{"formula": "monoclinic HfO2", "sg": "P2_1/c", "case": "F_O–Ti_Hf complex, charge 0, spin 1/2, on the O site with 3 Hf at a mean 2.08 Å, about C1 symmetry, nucleus: Hf with 7 O at 2.06 to 2.26 Å, 3.33 Å from the atom with the most spin", "xc": "PBEsol on HSE06 geometries", "remark": "hardly checked against measurements for such a metal; the isotropic part lacks core polarization", "Hf-177 isotropic HFCC [MHz]": 13.1, "dipolar ¹⁷⁷Hf hyperfine coupling constant T (A∥ = a_iso + 2T) [MHz]": 0.24}